HCOOH(ads) on bare monoclinic-phase HfO2(-111), adsorbed without dissociation, 0.76/nm² / r2SCAN+rVV10 (remark: at best metastable, as a reacted form is lower in r2SCAN+rVV10) / shortest bond from adsorbate O to surface Hf 2.11 Å / shortest bond from adsorbate C to surface O 1.39 Å / largest change in C-O bond length on adsorption 0.192 Å / largest change in O-H bond length on adsorption -0.006 Å / largest change in C-H bond length on adsorption -0.003 Å